With DD-r2SCAN + one-dimensional multiphonon theory with HSE06 coupling, we obtain for Sn on Si's site next to a vacancy of O in alpha-quartz SiO2 in P3221 (net spin 1 μB at charge +1 and 0 μB at charge 0) (remark: one charge is never the lowest (negative U); one vibration describes it poorly; near or past the s-wave limit, so it only shows fast capture; such values missed their lab check badly, and real capture can be far faster) a σ_p (direct multiphonon, 300 K, q = 0) of 5.3e-17 cm².

Calculations on interstitial B in 4H-SiC in P63mc (net spin 0 μB at charge +3 and 1 μB at charge +2, in a metastable form at charge +2) with r2SCAN + one-dimensional multiphonon theory with HSE06 coupling (remark: one vibration describes it poorly; from an extrapolated curve; near or past the s-wave limit, so it only shows fast capture; such values missed their lab check badly, and real capture can be far faster) yield a direct multiphonon electron capture cross-section at 300 K, charge state +3 of 4.9e-13 cm².

With HISS + one-dimensional multiphonon theory with HSE06 coupling, we obtain for interstitial Ni in wurtzite GaN in P63mc (net spin 1 μB at charge +1 and 0 μB at charge 0) (remark: from an extrapolated curve; other routes probably dominate; such values missed their lab check badly, and real capture can be far faster) a direct multiphonon electron capture cross-section at 300 K, charge state +1 of 2.3e-15 cm².

With DD-r2SCAN + one-dimensional multiphonon theory with HSE06 coupling, we obtain for the C_Si-H_i complex in beta-silicon nitride in P63/m, #176 (total magnetic moment 1 μB for q = -2 and 0 μB for q = -3, metastable configuration at q = -3) (remark: it has rearranged away from the named sites; one charge is never the lowest (negative U); from an extrapolated curve; other routes probably dominate; depends on where the coupling is taken; such values missed their lab check badly, and real capture can be far faster) a σ_p (direct multiphonon, 300 K, q = -3) of 6e-23 cm².